Calculated properties

Within rev-vdW-DF2, the reaction MoO(Cp)* → MoO* + (Cp)* on Mo(111) is found to have a d(Mo–C) at the transition state for the bond being cleaved of 3.08 Å, a TS imaginary mode frequency with a frozen slab (absolute value) of 101 cm⁻¹, a transition-state net Bader charge of the adsorbate of -1.28 e and an E_ZPE(TS) − E_ZPE(IS) of -0.01 eV.